Simulation summary

Task: estimate the rev-vdW-DF2 result for atomic H on tetragonal-phase MoSi2(112), Si termination, precovered by 4.8 H per nm² (1.65 nm² cell).
Answer: Bader net charge Q_ads -0.35 e, adsorption-induced work function shift Δφ -0.03 eV and wavenumber of the stiffest harmonic adsorbate mode 1726 1/cm

Q: What does PBEsol on r2SCAN geometries give for hafnium diffusing by the vacancy mechanism in Nb (niobium metal) (space group Im-3m) (on Nb's site, paired with a vacancy of Nb) (remark: not checked against measurements)?
A: The activation energy for migration in three dimensions is 0.65 eV, the peak energy of the highest impurity–vacancy exchange step, measured from the most strongly bound impurity–vacancy pair is 0.40 eV and the solute–vacancy binding energy (positive = attractive) is 0.36 eV.